First-principles data

the aqueous cleavage of the Ge-O bond of GeCl2(OH)-OGeH3 (a cluster model of GeO2) by HF2⁻, 3 further explicit waters, etchant at 1 mol/L, a second alternative to the lowest path found, associative path / LC-ωPBE-D3(BJ)/SMD//B3LYP-D4 (remark: this method missed its lab check) / Gibbs free energy barrier at 25 °C (largest rise from the reactants or any preceding minimum): 41.2 kJ/mol